First-principles data

Q: What does r2SCAN meta-GGA give for orthorhombic intermetallic Hf5Pd [Cmmm] (ε_[100] = +1%, uniaxial)?
A: The volume per atom is 20.7 Å³ per atom.

Q: What does MS-B86bl give for tetragonal intermetallic Mg3Lu4Al [P4/mmm]?
A: The calculated energy gap is 0.00 eV.

Q: What does N12 give for rhombohedral barium lithium antimonide BaLi4Sb2 [R-3m]?
A: The volume per atom is 23.8 Å³ per atom.

In the lab, As (amorphous) shows a band gap of 1.18 eV (300 K).
Q: What does r2SCAN+rVV10 give for monoclinic As [C2/m]?
A: The calculated energy gap is 0.00 eV.

Q: What does DFT (PBEsol) give for tetragonal Al2InVCa2S8 [P-42m]?
A: The c44 is 9.96 GPa, the largest local spin magnetic moment μ_spin is 1.717 μB, the Poisson's ratio (Hill) is 0.313, the longitudinal sound velocity v_l (polycrystalline) is 4.651 km/s, the speed of sound (shear waves, polycrystal) is 2.426 km/s and the Debye temperature from elastic wave velocities is 288.1 K.

Q: What does DFT (PBEsol) give for MgZn4S3Se2 [I-4m2]?
A: The compression modulus is 68 GPa.

Q: What does rMS-RPBEl give for tetragonal intermetallic Cu2PdAuSn2 [P4/nmm]?
A: The N(E) within ~0.4 eV of E_F is 0.334 states/eV per atom.

Q: What does optPBE-vdW give for TiBi2ScO6 [R3] (on the lattice of TiBi2FeO6)?
A: The N(E) within ~0.2 eV of E_F is 0.432 states/eV per atom.